DFT results

DD-PBE0 on r2SCAN geometries run on Li atom inserted into amorphous HfO2, charge q = +1, average of all cells (remark: not checked against measurements; a learned potential made the glass; a lower path may be missing) finished: barrier to diffuse 10 Å from its lowest-energy site = 1.99 eV
r2SCAN+rVV10 with HSE06 band edges run on ordered AlSb0.75As0.25 (P-43m, No. 215), point defect Cl_Sb, atomically ordered alloy, growth limit most favourable to defect formation, chlorine and antimony chemical potentials of -2.47 and -0.48 eV, respectively, measured from the elements (remark: the defect may not keep this charge in a larger cell; not checked against measurements) finished: defect formation energy ΔHD,q (q = -1, EF = EV) = 4.24 eV
HISS run on monoclinic zirconium dioxide, point defect C_i, total magnetic moment 0 μB for q = +4 and 1 μB for q = +3, metastable configuration at q = +4 (remark: one charge is never the lowest (negative U); such values missed their lab check) finished: emission bandwidth at 0 K for electron capture by a center of charge +4 = 0.53 eV
optB88-vdW//rev-vdW-DF2 run on the reaction Si2H6* → 2 SiH3* on Si-terminated NiSi2(111) precovered with 15.6 Ni per nm², 1.15 nm² cell (remark: the same calculation in rev-vdW-DF2 missed its lab check on clean surfaces' barriers; the surface itself rearranges; it binds differently on the clean surface) finished: coverage-induced shift of the transition-state energy from its clean-surface value, both relative to the gas phase = -2.23 eV
HISS run on diamond cubic silicon (Fd-3m, No. 227), O_i-F_i, total magnetic moment 0 μB for q = +1 and 1 μB for q = 0 (remark: one charge is never the lowest (negative U); from an extrapolated curve; such barriers missed their lab check, and real ones can be far lower) finished: classical activation energy for electron capture at charge +1, from the CC diagram = 0.08 eV, Marcus barrier for conduction-band electron capture by the +1 charge state = 0.08 eV, ΔEb for h⁺ capture (Marcus), initial charge state 0 = 0.39 eV
HSE06 on r2SCAN geometries run on amorphous gallium-zinc oxide (1:1 Ga:Zn), O atom (bonded to 3 Ga; 2.85 Å from the defect) at an O vacancy holding one H (charge +1; as H on metal; the missing O was bonded to 2 Ga and 1 Zn; nearest metals Ga at 1.6 Å, Ga at 2.0 Å, Zn at 2.5 Å, Zn at 3.1 Å and Zn at 3.3 Å) (remark: such values missed their lab check; a learned potential made the glass) finished: C_Q(¹⁷O) = 6.34 MHz
DFT-r2SCAN run on aluminum nitride (AlN) (P63mc, No. 186), ordered substitutional alloy with B occupying 1/4 of the Al sites, wurtzite, neutral Al3BN4 cell (Cm), whole (0001) planes of B, shear on the (10-10) plane in the [-12-10] direction, other stresses relaxed (remark: the cell distorts with no load, and only one orientation of that was followed; B has broken a bond, so the cell is no longer wurtzite) finished: ΔV/V0 at shear strain γ = 21% = -1.6 %, ΔV/V0 at shear strain γ = 22.8% = -2.0 %, ΔV/V0 at shear strain γ = 24.5% = -2.5 %
r2SCAN with a full core hole run on amorphous indium-gallium oxide (2:1 In:Ga), O atom (neighbours Ga at 1.87 Å (which has 4 O), Ga at 1.95 Å (4 O), Ga at 1.97 Å (5 O), In at 2.44 Å (6 O)), undefected host, quenched structure no. 7, broadening width 1 eV, energies corrected to reproduce the experimental peak in ZnO (remark: not checked against measurements; a learned potential made the glass) finished: oxygen K-edge photoabsorption cross section at peak 1 of 2 = 1.03 Mb, O K-edge XANES peak height (absolute cross section, 2nd of 2 peaks) = 1.21 Mb
optB88-vdW//rev-vdW-DF2 run on Zr(CH3O)(MeCp)2(CH3) adsorbed on Al-terminated D023-ZrAl3(110) (remark: the same calculation in rev-vdW-DF2 missed its lab check) finished: binding energy to the surface (negative if bound) = -1.47 eV, ΔEf [Zr(s), CH4(g), H2O(g), H2(g) reference] = 9.45 eV
PBE0-D3(BJ) on r2SCAN+rVV10 geometries run on amorphous MgSiO3, one He atom, at one cell's bottleneck, in a ring of 2 Mg, 3 Si and 5 O atoms, centred 1.82 Å from the nearest atom of the undisturbed glass, closest contact He to Mg 1.88 Å (remark: not checked against measurements; a learned potential made the glass) finished: activation energy for permeation, from the gas phase to the top of the easiest path through the glass = 0.75 eV, Ea for diffusion (highest transition state on the easiest route through the glass vs. the most stable site) = 0.78 eV
r2SCAN on HSE06 geometries run on bixbyite yttria, v_O-Al_Y, charge +1, spin 1/2, on the Y site with 6 O at a mean 2.28 Å, about C1 symmetry, nucleus: O with 4 Y at 2.21 to 2.35 Å, 2.21 Å from the atom with the most spin (remark: the sign means little, as η is near 1) finished: CQ(¹⁷O) = 0.82 MHz
HSE06-D3(BJ)//r2SCAN+rVV10 run on H-covered Ge(001)-2×1, reaction SnH4(g) + H* → SnH3* + H2(g) (exchange with a surface group; the two bonds swap partners) at a surface Sn atom next to Ge, 2.56 nm² cell (remark: not checked against measurements) finished: pre-reaction adsorption energy, negative when bound = -0.37 eV, E(separated products) − E(separated reactants) = -0.92 eV, E_rxn with the gaseous product still adsorbed, relative to the separated reactants = -1.00 eV, product desorption energy = 0.07 eV
DFT-r2SCAN run on vanadium disilicide (VSi2) (P6222, No. 180), free-standing (10-10) slab, 1.13 nm thick,, 17 atomic planes thick, silicon outermost on each side, initially 0.64 Å from the silicon plane beneath, conduction along [1-210] at 300 K (remark: not checked against measurements; magnetic here, unlike the bulk, perhaps spuriously; functionals differ widely on its moments) finished: width-normalized ballistic conductance at ΔEF = -0.2 eV = 4.41 G₀/nm, width-normalized ballistic conductance at ΔEF = -0.1 eV = 3.97 G₀/nm, width-normalized ballistic conductance at ΔEF = +0.1 eV = 4.85 G₀/nm, width-normalized ballistic conductance at ΔEF = +0.2 eV = 5.00 G₀/nm
DFT-r2SCAN run on corundum (aluminum oxide), Y_Al-Si_Al, lowest-energy structure taken separately for each charge (remark: not checked against measurements) finished: lowest diagonal component of the elastic dipole tensor in its principal axes, for charge state -1 and a Fermi level at the valence band edge (positive if it swells the crystal) = 28.9 eV, elastic dipole P_mid (intermediate eigenvalue, positive for outward expansion of the crystal), charge -1, EF = VBM = 43.0 eV, maximum principal elastic dipole, charge -1, EF − E_VBM = 0 (positive for expansion) = 43.0 eV
rev-vdW-DF2 run on hydroxylated (101) face of α-cristobalite SiO2 with 4.9 OH nm⁻² present as single silanols, band of the O-H stretch of OH bonded to Ru (one mode per cell) at the reacting site after the step O-Ru(C5H5)(CO)2* + H2O → O-Ru(OH)(CO)2* + CpH (earlier: RuCpEt(CO)2 binds at O-H and loses Et as C2H6), 1.6 nm² supercell (remark: the product may have lower forms) finished: average length of the bonds undergoing the stretching vibration = 0.971 Å
r2SCAN on r2SCAN+rVV10 geometries run on amorphous HfO2 with 6.7 F per nm², Cl atom (bonded to 2 Hf of the surface) of reacted Si2Cl6 (split into Cl5FSi2 (with F from the slab, on Hf) and Cl (on Hf)), coverage 0.84 per nm² (remark: one small patch, and a learned potential made the glass; the surface is metastable, as it has a lower form; other products may be lower) finished: net Bader charge of the chlorine atom in the ground state = -0.69 e, Bader charge on core-ionised Cl, counting the hole's positive charge = 0.02 e, number of electrons gained by the adsorbate on core-hole formation from Bader analysis, which overestimates the charge transfer = 0.24
B3LYP-D4/C-PCM run on second activated complex formed as HF acts with H3O⁺ to break the Y–O bond of YF2(H2O)-OY(OH)2(H2O) (a cluster mimicking Y2O3) in aqueous solution, 3 further explicit waters, etchant at 1 mol/L, its parts already together, a path on which the metal first binds the new group; at this point: Y-O breaks finished: magnitude of the imaginary wavenumber = 79 1/cm
DFT-r2SCAN run on amorphous In-Ga-Zn-O (In:Ga:Zn = 4:1:1), O atom (bonded to 3 In and 1 Zn; 2.70 Å from the defect) at two interstitial H from a split H2 (charge 0; as one H on metal and a hydroxyl; the metals nearest to either H are In at 1.8 Å, In at 2.6 Å, In at 2.6 Å, In at 2.6 Å and In at 2.7 Å) (remark: not checked against measurements; a learned potential made the glass; with the core hole its sign may differ) finished: initial-state O 1s core-level shift (CLS) from the mean O binding energy in the defect-free film = -0.23 eV, ΔEB(O 1s, initial state) with respect to the same site in the defect-free cell = -0.33 eV
RPBE + harmonic transition-state theory on rescaled r2SCAN geometries and vibrations run on ditungsten carbide (W2C) (P-31m, No. 162), O_i diffusion, direction of maximum diffusivity, which lies in the (001) plane (remark: not checked against measurements; most of the impurity would be trapped at vacancies, so a measured diffusivity would be lower) finished: base-10 logarithm of the diffusivity D (m²/s) at 100 °C = -18.3, base-10 logarithm of the diffusivity D (m²/s) at 400 °C = -13.2, base-10 logarithm of the diffusivity D (m²/s) at 800 °C = -10.8, diffusion activation energy Q (from the slope of the Arrhenius plot at 400 °C) = 0.86 eV, log10 of the diffusion pre-exponential factor D0 (m²/s) at 400 °C = -6.7
HSE06 on r2SCAN+rVV10 geometries run on ZB AlN containing 12.5% lithium and 25% silicon (cation basis), fully relaxed, single Al30Si12Li6N48 SQS (remark: not checked against measurements) finished: energy relative to the wurtzite phase = 84.6 meV per formula unit
r2SCAN+rVV10 run on a shorted capacitor of wurtzite Al0.67Sc0.33N (0001) on Mo(110) and under Al(111), 8 cation planes thick, ordered alloy with zigzag chains of the rarer cation, bcc Mo and fcc Al strained to fit the film, abrupt single-domain model, polarized away from the top interface, planes counted from the interface that the polarization points away from (remark: not checked against measurements; an electrode reconstructed) finished: average atoms-in-molecules (AIM) charge per cation in cation layer 7 = 2.22 e, average atoms-in-molecules (AIM) charge per cation in cation layer 8 = 2.04 e
r2SCAN+rVV10 run on wurtzite-structure AlN with 8.33% of its cation sites occupied by Y, (0001)-oriented film at -1% epitaxial strain, biaxial, one Al44Y4N48 special quasirandom structure, uniform switching through the hexagonal layered (h-BN-type) phase finished: V/N_cation at the transition state = 19.51 Å³, c/a ratio in the transition-state geometry = 1.463, computed Eg (at the transition state) = 3.15 eV
RPBE ΔSCF on r2SCAN+rVV10 geometries run on bare (111)-oriented platinum surface, surface Pt atom (bonded to 9 Pt, and to F of the adsorbate; 0.1 Å above the adsorbate-free surface's top heavy atom) beside the adsorbed product of the step WF6 → WF5* + F*, surface coverage 0.94 nm⁻² (remark: its lab check passed, but had no case like this; the program warned about the relaxation's electronic state; the product may have lower forms) finished: EB(Pt 4f7/2) (EF = 0, calibrated to one experimental line) = 71.45 eV, Pt 4f7/2 BE shift from the substrate signal = 0.39 eV
r2SCAN+rVV10 run on 4H-SiC(000-1), with one H on each top C atom, after adsorbing 4.1 HF per nm², 0.98 nm² cell (remark: a rebuilt layer, which a real surface needn't reach; on the hexagonally stacked one of this polytype's two terraces) finished: Bader charge state (average net charge) of newly added F attached to 1 Si = -0.87 e, average F–Si bond length of added F bonded to 1 Si = 1.591 Å